{"formula": "C grain-boundary diffusion in the Σ = 11 (113)[1-10] symmetric tilt GB of FCC Au", "xc": "DFT-PBEsol", "remark": "the same calculation in r2SCAN missed its lab check", "E_seg relative to the most stable bulk Au site (negative = bound) [eV]": -0.72}